Relaxed structures from a DFT study of Mo on Si's site at the C core of the basal 30° Shockley partial in SiC (P63mc)

They can include metastable forms and reference structures, such as a clean host or a free molecule. Learned potentials proposed many of the starting structures, and made any amorphous part.

The defect in the dipole's cell (C448MoSi447, charge -1, net moment 1 μB), relaxed in r2SCAN:
896
Lattice="19.1785 -20.1684 -0.681 18.2296 20.1684 0.7312 0 0 12.3107" pbc="T T T"
Si 20.818 -2.2 0.132
C 15.397 -0.338 0.082
Si 11.855 0.221 0.069
C 17.268 -17.957 0.192
Si 20.833 -17.332 0.195
C 20.884 -15.441 0.248
C 20.899 -5.354 0.242
Si 19.106 -4.729 0.23
C 19.055 -2.836 0.159
C 24.434 -2.799 0.184
Si 15.49 -2.224 0.198
Si 26.209 -2.137 0.196
C 15.551 -15.436 0.286
Si 19.112 -14.809 0.26
C 19.139 -12.914 0.291
C 24.5 -12.925 0.312
Si 15.584 -12.29 0.326
Si 20.924 -12.289 0.291
C 15.593 -10.407 0.327
C 20.932 -10.398 0.302
Si 17.37 -9.774 0.303
Si 22.714 -9.762 0.322
C 17.365 -7.884 0.286
C 22.707 -7.86 0.316
Si 15.585 -7.266 0.302
Si 20.919 -7.244 0.284
C 15.569 -5.387 0.277
Si 13.787 -4.771 0.326
Si 24.474 -4.696 0.277
C 13.754 -2.896 0.302
C 13.805 -12.906 0.366
C 10.257 -10.394 0.432
C 26.287 -10.401 0.381
Si 12.037 -9.777 0.38
Si 28.071 -9.768 0.446
C 12.034 -7.899 0.363
Si 10.253 -7.29 0.427
Si 26.285 -7.21 0.39
C 10.248 -5.424 0.439
C 26.282 -5.298 0.357
Si 10.248 -2.34 0.392
C 28.067 -7.854 0.474
Si 8.478 -4.789 0.509
Si 29.896 -4.698 0.542
C 31.674 -5.35 0.595
C 8.479 -2.917 0.557
C 29.941 -2.801 0.603
Si 8.653 0.236 0.639
C 3.219 -2.844 0.671
Si 5 -2.219 0.659
Si 31.754 -2.192 0.69
C 5.064 -0.325 0.76
C 31.88 -0.297 0.837
Si 3.321 0.313 0.782
Si 35.421 0.321 0.839
Si 30.142 0.344 0.91
C 3.42 2.205 0.873
Si 7.049 2.787 0.934
C 8.84 2.114 0.984
C 30.202 2.242 1.026
Si 33.738 2.845 0.962
C 7.087 4.687 0.991
Si 5.302 5.339 0.961
Si 7.111 7.861 1.036
Si 28.48 2.971 1.142
Si 10.697 5.291 1.109
Si 32.016 5.373 1.071
C 10.689 7.211 1.116
C 12.495 4.676 1.239
C 28.49 4.826 1.164
Si 26.709 5.42 1.241
C 26.708 7.296 1.234
Si 12.472 7.851 1.196
Si 28.487 7.903 1.175
C 12.464 9.755 1.21
Si 24.927 10.399 1.232
C 24.929 12.279 1.23
Si 12.473 12.923 1.245
C 24.999 2.252 1.315
Si 12.518 2.77 1.321
C 23.183 4.753 1.321
Si 16.075 5.346 1.316
Si 21.404 5.372 1.34
C 16.053 7.245 1.276
C 21.384 7.264 1.308
Si 17.827 7.874 1.3
Si 23.153 7.897 1.285
C 17.818 9.765 1.29
C 23.15 9.776 1.268
Si 14.248 10.389 1.257
Si 19.597 10.399 1.292
C 14.253 12.291 1.28
C 19.604 12.293 1.302
Si 17.828 12.915 1.309
Si 23.16 12.91 1.275
C 17.853 14.805 1.341
C 23.175 14.792 1.307
Si 16.082 15.438 1.339
Si 21.412 15.432 1.342
Si 25.074 0.353 1.436
C 14.34 2.183 1.409
C 19.71 2.215 1.425
Si 17.918 2.834 1.42
Si 23.223 2.865 1.37
C 17.866 4.725 1.352
C 16.132 17.334 1.401
Si 17.923 17.964 1.419
C 23.345 -0.297 1.524
Si 19.808 0.319 1.531
C 18.001 19.859 1.497
C 18.064 -0.324 1.57
Si 14.452 0.287 1.593
C 19.927 -17.959 1.72
Si 18.165 -17.329 1.739
C 16.401 -2.852 1.736
C 21.733 -2.823 1.694
Si 18.152 -2.211 1.686
Si 23.502 -2.181 1.688
C 12.674 -0.366 1.713
C 18.213 -15.44 1.793
Si 16.445 -14.806 1.825
Si 21.79 -14.814 1.796
C 21.817 -12.915 1.828
Si 18.251 -12.291 1.835
Si 23.605 -12.293 1.848
C 18.26 -10.404 1.841
Si 20.039 -9.768 1.838
C 20.032 -7.873 1.825
Si 18.249 -7.254 1.818
C 18.229 -5.368 1.782
C 23.583 -5.334 1.818
Si 16.444 -4.742 1.796
Si 21.783 -4.718 1.775
C 27.208 -2.72 1.815
Si 12.835 -2.246 1.823
C 16.47 -12.915 1.856
Si 12.923 -12.277 1.916
C 12.928 -10.402 1.911
C 23.609 -10.395 1.867
Si 14.703 -9.775 1.87
Si 25.393 -9.759 1.91
C 14.697 -7.888 1.851
C 25.388 -7.846 1.918
Si 12.915 -7.274 1.891
Si 23.598 -7.229 1.86
C 12.898 -5.396 1.88
Si 27.192 -4.654 1.902
Si 9.364 -9.777 1.981
C 9.362 -7.904 1.972
Si 7.59 -7.277 2.031
Si 28.966 -7.223 2.031
C 28.976 -5.316 2.049
Si 11.119 -4.771 1.962
C 11.078 -2.861 1.985
C 7.597 -5.405 2.058
Si 5.839 -4.749 2.114
Si 7.661 -2.26 2.135
Si 29.052 -2.159 2.143
Si 32.582 -4.722 2.159
C 5.872 -2.857 2.175
C 32.633 -2.825 2.228
Si 2.349 -2.208 2.221
C 7.8 -0.367 2.226
Si 34.432 -2.201 2.267
C 2.416 -0.313 2.299
Si 0.665 0.319 2.319
Si 6.016 0.288 2.29
Si 27.636 0.55 2.347
C 34.52 -0.306 2.367
Si 32.762 0.329 2.403
C 6.118 2.178 2.442
Si 4.34 2.821 2.428
C 29.274 -0.293 2.455
C 32.844 2.219 2.496
C 4.39 4.715 2.485
Si 9.778 2.723 2.605
Si 31.092 2.861 2.567
C 9.789 4.647 2.615
C 31.124 4.749 2.616
Si 8 5.309 2.553
C 8.006 7.224 2.58
Si 9.793 7.849 2.645
C 27.62 2.368 2.705
Si 29.369 5.418 2.696
C 13.375 7.231 2.748
C 29.376 7.294 2.706
C 9.786 9.757 2.674
Si 11.569 10.394 2.739
Si 25.852 2.917 2.824
C 25.827 4.79 2.798
Si 13.393 5.324 2.78
Si 24.053 5.396 2.844
C 18.722 7.255 2.845
C 24.043 7.281 2.821
Si 15.153 7.864 2.802
Si 20.493 7.884 2.844
Si 25.817 7.903 2.779
C 15.144 9.759 2.802
C 20.486 9.77 2.83
C 25.815 9.775 2.763
Si 16.925 10.394 2.827
Si 22.263 10.403 2.812
C 11.569 12.302 2.769
C 16.932 12.291 2.842
C 22.269 12.291 2.816
Si 15.153 12.915 2.829
Si 20.497 12.915 2.842
C 11.604 2.13 2.871
C 22.359 2.23 2.928
Si 15.237 2.819 2.936
Si 20.578 2.847 2.949
C 15.191 4.712 2.855
C 20.529 4.736 2.89
Si 18.745 5.36 2.883
C 15.179 14.808 2.862
C 20.518 14.802 2.874
Si 18.751 15.436 2.89
C 18.795 17.33 2.948
C 26.055 -0.247 2.989
Si 22.448 0.335 3.044
C 17.04 2.205 2.968
C 15.413 -0.338 3.126
C 20.705 -0.312 3.089
Si 17.154 0.308 3.083
C 19.056 -2.836 3.239
Si 20.817 -2.199 3.212
C 17.268 -17.957 3.269
Si 20.833 -17.333 3.27
C 20.884 -15.441 3.325
Si 19.112 -14.809 3.337
C 20.899 -5.354 3.321
Si 19.106 -4.729 3.309
C 13.752 -2.877 3.346
C 24.45 -2.787 3.261
Si 15.496 -2.225 3.261
Si 26.237 -2.117 3.28
Si 11.796 0.246 3.286
C 15.551 -15.435 3.363
C 13.806 -12.906 3.444
C 19.139 -12.914 3.369
C 24.497 -12.921 3.389
Si 15.585 -12.29 3.403
Si 20.924 -12.289 3.368
C 15.593 -10.407 3.403
C 20.932 -10.398 3.38
Si 17.37 -9.773 3.381
Si 22.714 -9.762 3.4
C 12.033 -7.9 3.441
C 17.364 -7.882 3.362
C 22.706 -7.862 3.394
Si 15.584 -7.264 3.379
Si 20.919 -7.244 3.362
C 15.567 -5.382 3.351
C 26.284 -5.298 3.433
Si 13.786 -4.763 3.393
Si 24.48 -4.689 3.354
C 10.256 -10.393 3.511
C 26.287 -10.4 3.458
Si 12.037 -9.778 3.457
Si 28.07 -9.766 3.523
Si 10.253 -7.289 3.497
Si 26.285 -7.21 3.466
C 10.249 -5.423 3.509
C 28.067 -7.853 3.551
Si 8.479 -4.791 3.597
Si 29.894 -4.699 3.625
Si 10.234 -2.321 3.616
C 31.673 -5.35 3.674
C 8.476 -2.919 3.662
C 3.22 -2.844 3.744
C 29.936 -2.803 3.693
Si 5.001 -2.219 3.73
Si 31.749 -2.187 3.774
C 5.076 -0.325 3.806
Si 3.326 0.313 3.841
C 31.86 -0.293 3.933
Si 8.591 0.26 3.856
Si 35.423 0.321 3.917
C 3.42 2.204 3.946
Si 30.102 0.352 4.006
Si 7.032 2.803 4.017
Si 33.739 2.845 4.039
Si 5.297 5.344 4.04
C 8.807 2.14 4.074
C 30.204 2.24 4.11
C 7.078 4.698 4.069
Si 32.018 5.373 4.148
Si 7.11 7.862 4.114
C 10.219 -0.508 4.153
Si 28.474 2.927 4.229
C 28.486 4.802 4.246
Si 10.698 5.299 4.184
C 10.69 7.217 4.192
C 12.503 4.693 4.31
Si 26.711 5.414 4.319
C 26.709 7.293 4.311
Si 12.473 7.856 4.271
Si 28.486 7.905 4.254
C 12.464 9.758 4.286
C 23.15 9.776 4.346
Si 14.249 10.39 4.335
Si 24.927 10.4 4.309
C 24.929 12.28 4.308
Si 12.472 12.923 4.323
C 24.999 2.261 4.389
Si 12.535 2.796 4.397
Si 23.224 2.866 4.445
C 17.866 4.726 4.429
C 23.182 4.754 4.398
Si 16.076 5.348 4.394
Si 21.404 5.373 4.417
C 16.053 7.247 4.353
C 21.384 7.265 4.385
Si 17.827 7.875 4.377
Si 23.153 7.897 4.362
C 17.819 9.766 4.368
Si 19.597 10.399 4.37
C 14.254 12.292 4.358
C 19.604 12.293 4.38
Si 17.829 12.915 4.387
Si 23.16 12.91 4.351
C 17.854 14.805 4.419
C 23.175 14.792 4.382
Si 16.083 15.438 4.417
Si 21.412 15.432 4.418
Si 25.113 0.37 4.497
C 14.359 2.192 4.48
C 19.707 2.215 4.502
Si 17.916 2.834 4.498
C 16.133 17.334 4.478
Si 17.924 17.964 4.498
C 18.054 -0.321 4.648
C 23.365 -0.288 4.586
Si 19.802 0.319 4.61
C 18.001 19.859 4.577
C 12.853 -0.367 4.729
Si 14.542 0.296 4.652
C 19.931 -17.96 4.798
Si 18.166 -17.33 4.817
C 16.392 -2.846 4.812
C 21.737 -2.82 4.77
Si 18.147 -2.209 4.763
Si 23.506 -2.173 4.761
C 18.214 -15.44 4.871
Si 16.445 -14.806 4.903
Si 21.787 -14.81 4.874
C 16.47 -12.914 4.934
C 21.815 -12.912 4.905
Si 18.251 -12.29 4.913
Si 23.604 -12.292 4.926
C 18.26 -10.403 4.919
C 23.609 -10.394 4.945
Si 14.707 -9.779 4.947
Si 20.038 -9.768 4.916
C 14.707 -7.897 4.928
C 20.031 -7.872 4.903
Si 18.247 -7.253 4.896
Si 23.598 -7.229 4.936
C 18.226 -5.366 4.86
C 23.584 -5.334 4.893
Si 16.439 -4.739 4.874
Si 21.785 -4.716 4.852
C 27.199 -2.73 4.896
Si 12.88 -2.259 4.89
Si 12.924 -12.276 4.994
C 12.929 -10.4 4.988
Si 25.393 -9.757 4.987
C 25.388 -7.844 4.995
Si 12.93 -7.288 4.967
C 12.929 -5.424 4.953
Si 11.157 -4.834 5.033
Si 27.189 -4.657 4.981
C 11.171 -3.006 5.043
Si 9.366 -9.771 5.059
C 9.365 -7.893 5.051
Si 7.59 -7.276 5.11
Si 28.965 -7.225 5.109
C 7.592 -5.405 5.138
C 28.974 -5.32 5.128
Si 5.832 -4.753 5.192
Si 32.584 -4.723 5.236
Si 7.609 -2.245 5.216
Si 29.023 -2.148 5.222
C 5.847 -2.868 5.253
C 32.637 -2.828 5.303
Si 2.356 -2.208 5.299
Si 34.434 -2.201 5.344
C 7.62 -0.353 5.319
C 2.436 -0.312 5.377
C 34.527 -0.306 5.442
Si 0.675 0.318 5.397
Si 5.933 0.305 5.379
C 29.162 -0.263 5.516
Si 32.774 0.33 5.472
C 6.088 2.193 5.517
Si 4.327 2.833 5.505
C 32.848 2.22 5.574
Si 31.096 2.863 5.641
C 4.382 4.723 5.562
Si 7.999 5.314 5.63
Si 9.792 2.744 5.669
C 9.792 4.661 5.689
C 31.126 4.75 5.692
C 8.005 7.228 5.658
Si 9.791 7.853 5.722
C 27.591 2.372 5.779
Si 29.371 5.42 5.765
C 13.376 7.243 5.823
C 29.377 7.295 5.78
C 9.786 9.76 5.751
C 25.816 9.778 5.84
Si 11.569 10.394 5.818
C 11.57 12.302 5.847
C 10.251 -0.504 5.898
C 11.638 2.163 5.92
Si 25.837 2.928 5.899
C 15.191 4.719 5.934
C 25.821 4.797 5.878
Si 13.395 5.343 5.855
Si 24.05 5.4 5.922
C 18.721 7.255 5.923
C 24.042 7.284 5.899
Si 15.155 7.868 5.88
Si 20.493 7.884 5.922
Si 25.817 7.904 5.856
C 15.145 9.762 5.88
C 20.487 9.771 5.908
Si 16.926 10.395 5.904
Si 22.263 10.403 5.89
C 16.933 12.292 5.92
C 22.269 12.292 5.894
Si 15.154 12.915 5.907
Si 20.497 12.916 5.92
C 15.18 14.807 5.94
C 25.949 -0.284 6.046
C 17.04 2.208 6.048
C 22.361 2.23 6.005
Si 15.236 2.826 6.017
Si 20.578 2.846 6.026
C 20.529 4.736 5.967
Si 18.744 5.36 5.962
C 20.519 14.803 5.953
Si 18.752 15.437 5.968
C 18.798 17.332 6.027
Si 22.458 0.335 6.113
Si 27.59 0.554 6.142
C 15.42 -0.327 6.225
C 20.71 -0.311 6.164
Si 11.881 0.269 6.181
Si 17.156 0.312 6.176
C 17.268 -17.957 6.347
C 19.055 -2.834 6.315
C 24.433 -2.799 6.34
Si 15.497 -2.217 6.349
Si 20.818 -2.199 6.288
Si 20.833 -17.332 6.35
C 15.551 -15.436 6.442
C 20.884 -15.441 6.403
Si 19.112 -14.809 6.415
C 19.139 -12.914 6.446
Si 20.924 -12.289 6.446
C 17.364 -7.882 6.441
Si 20.919 -7.243 6.439
C 15.567 -5.381 6.431
C 20.899 -5.353 6.398
Si 19.106 -4.728 6.386
Si 24.474 -4.695 6.433
C 13.754 -2.873 6.434
Si 26.209 -2.137 6.351
C 13.805 -12.906 6.522
C 24.497 -12.921 6.466
Si 15.584 -12.289 6.482
C 15.593 -10.406 6.483
C 20.932 -10.398 6.458
C 26.286 -10.397 6.535
Si 12.037 -9.775 6.536
Si 17.369 -9.773 6.459
Si 22.714 -9.761 6.477
C 12.034 -7.896 6.518
C 22.707 -7.86 6.472
Si 15.584 -7.262 6.457
Si 26.285 -7.21 6.545
C 26.281 -5.298 6.513
Si 13.786 -4.758 6.473
Si 10.261 -2.299 6.518
C 10.257 -10.393 6.588
Si 28.07 -9.766 6.602
C 28.067 -7.853 6.629
Si 10.255 -7.282 6.582
C 10.253 -5.412 6.592
Si 8.485 -4.778 6.664
Si 29.896 -4.698 6.698
C 8.494 -2.901 6.707
C 31.674 -5.349 6.751
C 3.222 -2.843 6.827
C 29.94 -2.801 6.758
Si 5.004 -2.218 6.816
Si 31.754 -2.192 6.845
Si 8.69 0.255 6.775
C 5.076 -0.325 6.915
Si 3.328 0.314 6.938
C 31.88 -0.297 6.992
Si 35.421 0.321 6.994
C 3.421 2.204 7.028
Si 30.142 0.344 7.066
C 8.816 2.137 7.117
Si 7.037 2.795 7.078
Si 33.739 2.845 7.117
C 7.079 4.696 7.144
Si 5.298 5.342 7.115
C 30.202 2.242 7.181
Si 32.017 5.373 7.226
Si 7.108 7.867 7.191
Si 28.48 2.971 7.298
C 28.49 4.826 7.32
Si 10.691 5.31 7.264
C 10.687 7.224 7.269
Si 28.487 7.904 7.331
C 12.502 4.724 7.378
Si 26.709 5.42 7.397
C 16.052 7.248 7.432
C 26.708 7.296 7.389
Si 12.473 7.855 7.352
Si 23.153 7.897 7.44
C 12.465 9.758 7.365
C 17.818 9.766 7.446
C 23.15 9.776 7.424
Si 14.249 10.39 7.413
Si 19.597 10.399 7.448
Si 24.927 10.4 7.387
C 14.254 12.292 7.436
C 24.929 12.28 7.386
Si 12.473 12.923 7.401
Si 23.16 12.91 7.431
C 24.999 2.252 7.47
Si 12.524 2.839 7.45
Si 23.223 2.865 7.526
C 17.865 4.726 7.508
C 23.182 4.753 7.476
Si 16.074 5.348 7.474
Si 21.403 5.372 7.496
C 21.384 7.264 7.463
Si 17.826 7.875 7.455
C 19.604 12.293 7.457
Si 17.829 12.915 7.464
C 17.853 14.805 7.497
C 23.176 14.793 7.464
Si 16.082 15.438 7.495
Si 21.413 15.433 7.498
Si 25.073 0.353 7.592
C 14.34 2.203 7.558
C 19.708 2.216 7.58
Si 17.916 2.835 7.577
C 16.132 17.334 7.557
Si 17.923 17.964 7.575
C 12.742 -0.366 7.745
C 18.06 -0.321 7.729
C 23.344 -0.297 7.681
Si 14.473 0.302 7.737
Si 19.805 0.32 7.689
C 18.001 19.859 7.653
Si 18.149 -2.209 7.842
Si 23.501 -2.181 7.844
C 19.928 -17.959 7.876
Si 18.166 -17.329 7.895
C 18.213 -15.44 7.949
C 18.228 -5.366 7.937
Si 21.782 -4.717 7.931
C 16.396 -2.848 7.891
C 21.732 -2.822 7.85
Si 16.445 -14.806 7.98
Si 21.79 -14.814 7.952
C 16.47 -12.914 8.011
C 21.816 -12.915 7.983
Si 18.251 -12.29 7.991
Si 23.604 -12.292 8.004
C 18.26 -10.403 7.996
C 23.609 -10.394 8.022
Si 14.703 -9.772 8.025
Si 20.039 -9.767 7.994
C 14.696 -7.884 8.006
C 20.032 -7.872 7.98
Si 12.914 -7.266 8.044
Si 18.248 -7.253 7.973
Si 23.598 -7.229 8.015
C 12.898 -5.384 8.029
C 23.583 -5.333 7.974
Si 16.442 -4.739 7.952
C 27.208 -2.72 7.971
Si 12.843 -2.224 7.967
Si 12.924 -12.276 8.072
C 12.928 -10.4 8.065
Si 9.365 -9.774 8.135
Si 25.393 -9.757 8.066
C 9.363 -7.9 8.125
C 25.388 -7.845 8.073
Si 11.12 -4.748 8.115
Si 27.192 -4.654 8.058
C 11.078 -2.82 8.133
Si 7.591 -7.273 8.185
Si 28.966 -7.223 8.187
C 7.601 -5.4 8.21
C 28.976 -5.316 8.205
Si 5.843 -4.746 8.269
Si 32.582 -4.722 8.314
C 5.881 -2.853 8.329
Si 7.676 -2.252 8.29
Si 29.052 -2.159 8.299
C 32.633 -2.825 8.383
Si 2.351 -2.207 8.376
Si 34.432 -2.201 8.423
C 7.837 -0.363 8.376
Si 6.035 0.29 8.446
C 2.419 -0.312 8.453
C 34.52 -0.306 8.522
Si 0.667 0.319 8.474
Si 27.636 0.55 8.503
C 29.274 -0.293 8.61
Si 32.762 0.329 8.558
C 6.12 2.18 8.595
Si 4.343 2.821 8.583
C 4.39 4.716 8.64
C 32.844 2.219 8.651
Si 9.737 2.762 8.724
Si 31.092 2.861 8.722
Si 7.987 5.327 8.707
C 7.998 7.237 8.735
C 9.763 4.681 8.763
C 31.124 4.749 8.771
Si 9.79 7.851 8.802
C 9.786 9.759 8.83
C 11.557 2.336 8.948
C 27.62 2.368 8.861
Si 13.39 5.328 8.944
Si 29.369 5.418 8.851
C 13.374 7.235 8.907
C 29.376 7.294 8.861
Si 25.817 7.903 8.934
C 25.815 9.776 8.918
Si 11.569 10.393 8.896
C 11.57 12.302 8.925
Si 25.851 2.918 8.98
C 15.19 4.714 9.013
C 20.527 4.736 9.046
C 25.827 4.791 8.954
Si 18.743 5.359 9.04
Si 24.053 5.397 8.999
C 18.721 7.255 9.001
C 24.043 7.281 8.977
Si 15.152 7.865 8.96
Si 20.492 7.884 9
C 15.144 9.76 8.958
C 20.486 9.77 8.985
Si 16.925 10.394 8.982
Si 22.262 10.403 8.967
C 16.932 12.292 8.998
C 22.268 12.291 8.971
Si 15.153 12.915 8.985
Si 20.497 12.916 8.998
C 15.179 14.808 9.018
C 20.518 14.802 9.03
Si 18.751 15.436 9.046
C 26.055 -0.247 9.145
C 17.038 2.204 9.123
C 22.357 2.23 9.084
Si 15.234 2.819 9.096
Si 20.576 2.847 9.105
C 18.796 17.33 9.104
C 20.701 -0.312 9.247
Si 17.142 0.307 9.245
Si 22.446 0.335 9.2
C 15.4 -0.337 9.286
C 17.268 -17.957 9.424
Si 20.835 -17.333 9.426
C 19.052 -2.835 9.395
C 24.45 -2.787 9.416
Si 15.487 -2.222 9.418
Si 20.814 -2.199 9.368
Si 26.237 -2.117 9.435
Mo 11.694 0.369 9.375
C 15.551 -15.435 9.518
C 20.885 -15.441 9.481
Si 19.112 -14.809 9.492
C 19.14 -12.914 9.524
C 24.495 -12.92 9.545
Si 20.924 -12.289 9.524
C 20.932 -10.398 9.535
Si 17.369 -9.773 9.536
C 17.364 -7.882 9.518
C 22.706 -7.861 9.55
Si 15.584 -7.262 9.535
Si 20.918 -7.244 9.517
C 15.566 -5.381 9.506
C 20.897 -5.354 9.477
Si 13.785 -4.758 9.547
Si 19.105 -4.729 9.465
Si 24.48 -4.689 9.51
C 13.743 -2.875 9.5
C 13.806 -12.906 9.599
Si 15.585 -12.289 9.558
C 15.593 -10.407 9.557
C 26.286 -10.398 9.615
Si 12.037 -9.775 9.611
Si 22.714 -9.762 9.555
C 12.034 -7.896 9.594
Si 10.254 -7.286 9.648
Si 26.285 -7.21 9.622
C 26.284 -5.298 9.589
C 10.257 -10.392 9.665
Si 28.07 -9.767 9.68
C 28.067 -7.853 9.707
C 10.251 -5.419 9.658
C 31.673 -5.35 9.829
Si 8.482 -4.785 9.751
Si 29.894 -4.7 9.78
C 8.48 -2.916 9.816
C 29.936 -2.803 9.848
Si 10.239 -2.288 9.798
C 3.222 -2.843 9.898
Si 5.005 -2.217 9.885
Si 31.749 -2.187 9.93
C 5.08 -0.323 9.958
Si 3.33 0.313 9.994
Si 8.617 0.263 10.025
C 31.86 -0.293 10.089
Si 35.423 0.321 10.072
C 3.424 2.204 10.103
Si 30.102 0.352 10.161
C 8.81 2.151 10.224
Si 7.034 2.805 10.172
Si 33.739 2.845 10.194
C 7.075 4.702 10.225
Si 5.297 5.345 10.196
C 30.204 2.24 10.265
Si 10.699 5.289 10.337
Si 32.018 5.373 10.303
C 10.689 7.212 10.348
Si 7.108 7.865 10.27
Si 28.474 2.927 10.384
C 28.486 4.802 10.401
Si 12.471 7.85 10.431
Si 28.487 7.906 10.408
C 12.464 9.755 10.444
C 10.175 -0.54 10.514
C 24.999 2.261 10.544
Si 12.535 2.743 10.528
C 12.504 4.679 10.472
Si 26.711 5.415 10.475
C 16.051 7.244 10.51
C 21.384 7.265 10.54
C 26.709 7.293 10.466
Si 17.826 7.874 10.533
Si 23.153 7.897 10.517
C 17.818 9.765 10.523
C 23.15 9.776 10.501
Si 14.248 10.389 10.491
Si 19.596 10.399 10.526
Si 24.927 10.401 10.464
C 14.253 12.292 10.513
C 19.604 12.292 10.535
C 24.93 12.281 10.461
Si 12.473 12.923 10.479
Si 17.828 12.915 10.542
Si 23.161 12.911 10.506
C 23.176 14.794 10.536
C 14.364 2.183 10.641
Si 23.224 2.865 10.6
C 17.864 4.724 10.586
C 23.182 4.754 10.553
Si 16.072 5.344 10.553
Si 21.403 5.372 10.572
C 17.854 14.805 10.575
Si 16.083 15.438 10.572
Si 21.413 15.433 10.572
C 16.133 17.333 10.634
C 23.365 -0.289 10.741
Si 25.113 0.37 10.652
C 19.705 2.214 10.659
Si 17.912 2.831 10.655
Si 17.924 17.964 10.652
C 18.002 19.859 10.732
C 18.044 -0.322 10.808
Si 14.486 0.278 10.808
Si 19.795 0.318 10.767
C 21.736 -2.82 10.924
Si 18.141 -2.21 10.92
Si 23.506 -2.174 10.916
C 19.931 -17.96 10.953
Si 18.166 -17.33 10.972
C 18.214 -15.44 11.027
Si 21.787 -14.81 11.03
C 18.225 -5.366 11.015
C 23.584 -5.334 11.048
Si 16.437 -4.74 11.03
Si 21.785 -4.716 11.007
C 16.385 -2.847 10.97
C 12.835 -0.449 10.987
Si 16.445 -14.806 11.058
C 16.47 -12.914 11.089
C 21.815 -12.912 11.061
Si 12.924 -12.276 11.148
Si 18.251 -12.291 11.068
Si 23.604 -12.293 11.083
C 12.929 -10.4 11.143
C 18.26 -10.403 11.074
C 23.609 -10.394 11.101
Si 14.708 -9.779 11.102
Si 20.038 -9.768 11.071
Si 25.393 -9.758 11.144
C 14.707 -7.899 11.083
C 20.031 -7.873 11.058
Si 12.931 -7.289 11.122
Si 18.247 -7.253 11.051
Si 23.598 -7.229 11.091
C 12.93 -5.426 11.109
Si 27.189 -4.657 11.136
C 27.199 -2.73 11.052
Si 12.872 -2.29 11.074
Si 9.366 -9.771 11.213
C 9.366 -7.894 11.203
C 25.388 -7.845 11.151
Si 11.152 -4.843 11.191
C 11.161 -3.025 11.216
Si 7.59 -7.277 11.263
Si 28.965 -7.225 11.265
C 7.592 -5.407 11.29
C 28.974 -5.32 11.284
Si 5.833 -4.752 11.347
Si 32.584 -4.724 11.391
C 5.847 -2.867 11.409
Si 7.61 -2.242 11.37
Si 29.023 -2.148 11.378
C 32.637 -2.828 11.458
Si 2.356 -2.208 11.453
Si 34.435 -2.201 11.499
C 2.435 -0.312 11.529
C 7.605 -0.349 11.482
Si 5.926 0.307 11.536
C 34.527 -0.306 11.597
Si 0.674 0.318 11.551
Si 32.774 0.33 11.627
C 29.162 -0.262 11.671
C 6.095 2.194 11.677
C 32.848 2.22 11.729
Si 4.332 2.833 11.664
C 4.383 4.723 11.719
Si 9.798 2.733 11.827
Si 31.096 2.863 11.796
C 9.794 4.651 11.848
C 31.126 4.75 11.847
Si 8.002 5.309 11.784
C 8.006 7.224 11.812
C 27.591 2.372 11.934
Si 29.371 5.42 11.92
C 29.377 7.295 11.935
Si 9.793 7.847 11.878
C 9.786 9.756 11.908
C 25.822 4.797 12.033
Si 13.389 5.317 12.016
C 13.374 7.228 11.986
Si 15.151 7.862 12.037
Si 25.817 7.904 12.011
C 15.143 9.758 12.035
C 25.816 9.778 11.995
Si 11.569 10.392 11.973
Si 22.263 10.403 12.045
C 11.569 12.301 12.002
C 22.27 12.292 12.048
C 11.627 2.128 12.077
Si 25.837 2.928 12.054
C 15.189 4.709 12.094
C 20.529 4.735 12.123
Si 18.744 5.358 12.117
Si 24.05 5.4 12.077
C 18.722 7.255 12.078
C 24.042 7.284 12.054
Si 20.493 7.884 12.077
C 20.487 9.771 12.063
Si 16.925 10.393 12.06
C 16.932 12.291 12.075
Si 15.153 12.914 12.062
Si 20.497 12.916 12.075
C 15.18 14.807 12.095
C 20.519 14.803 12.107
Si 18.752 15.437 12.123
C 10.213 -0.547 12.195
C 25.949 -0.284 12.201
C 17.039 2.202 12.208
C 22.361 2.23 12.161
Si 15.234 2.814 12.173
Si 20.578 2.846 12.181
C 18.799 17.331 12.181
C 20.71 -0.312 12.318
Si 17.14 0.306 12.336
Si 22.458 0.335 12.267
Si 27.59 0.554 12.297
